a single Cu adatom at a B step (with a triangular microfacet), with Ta in every second site of its edge, of Cu(111) by r2SCAN+rVV10 (remark: this method missed its lab check on metal adatoms; the added element's arrangement is assumed; one such structure, met by chance) -> adsorption energy referenced to the free atom, for the incorporated or reconstructed state -4.161 eV